Computed values

- TiSi2 (Fddd), isolated 1.24 nm thick (111) slab, with a the shortest axis and c the longest, 20 atomic layers, both faces Si-terminated and cut 0.28 Å above the next Si layer, with 4.4 N atoms/nm² adsorbed in an ordered layer on the top face: r2SCAN adsorption height of N relative to the highest film atom -0.14 angstrom, smallest N adatom–Si nearest-neighbour separation 1.72 angstrom, smallest N adatom–Ti nearest-neighbour separation 2.01 angstrom